{"formula": "gallium aluminum oxide (Ga2Al4O9)", "sg": "No. 165", "xc": "an optimally tuned hybrid (PBE-based)", "tuned fraction of short-range exact exchange [%]": 31.7, "second central moment of the Wannier function used in the tuning procedure [Å²]": 0.90}
{"formula": "Mn1 N32 Nb1 Sr24 W6", "sg": "No. 8", "xc": "an optimally tuned hybrid (PBE-based)", "tuned fraction of short-range exact exchange [%]": 14.9, "second central moment of the Wannier function used in the tuning procedure [Å²]": 2.24}